Formula	Case	Method	Remark	Result
β-Si₃N₄(0001) with 6.0 × 10¹⁴ NH₂/cm² and 6.0 × 10¹⁴ NH/cm²	etch step (*N)2(*NH)Zr(NH2) + HCl(g) → (*N)2(*NH)ZrCl + NH3(g) (HCl replacing NH2; Zr in place of the reacting Si atom; the site also has a dative bond to *NH), supercell cross-section 1.50 nm²	r2SCAN+rVV10	the saddle covers only a later part of the step; the saddle may be that of another motion	Zr-Cl distance at the transition state (a bond that the reaction forms) 2.53 Å; N-H distance at the transition state (a bond that the reaction forms) 1.02 Å; Cl-H distance at the transition state (a bond that the reaction breaks) 3.77 Å; Zr-N distance at the transition state (a bond that the reaction breaks) 3.52 Å
bare TiN(100)	reaction ZrCl4 → ZrCl3* + Cl*, 1.16 nm² cell	r2SCAN+rVV10	-	Zr-Cl distance at the transition state (a bond that the reaction breaks) 3.96 Å; lower bound on the transition state's imaginary frequency 73 cm-1; zero-point correction to the transition-state energy (relative to the separated reactants) 0.02 eV